Simulation summary

AsTeSe4 in C2/m by r2SCAN+D4 -> rigidity modulus 14 GPa, Young's modulus of elasticity 37 GPa